Computed values

Task: estimate the rSCAN result for VTiO₄ (I-4m2).
Answer: calculated band gap Eg 0.00 eV

Q: What does r2SCAN+D3(BJ) give for MoTi₃Si₂C₆(100) surface (C2) (t_film = 9.7 Å)?
A: The calculated band gap Eg is 0.00 eV.